r2SCAN predicts that Si dangling bond with two Si and one O back bonds near the Si(001)/HfSiO4 interface (0.6 Å into the Si from interface 2, the lower (001) face of Si against HfSiO4, total charge +1, reaction: Si-H → bare Si + H in a nearby bond) (remark: one path at one site in one model; the products have a lower arrangement; the same calculation in HSE06 missed its lab check) has an EFS relative to neutral passivated site + hole at Si VBM of 1.95 eV.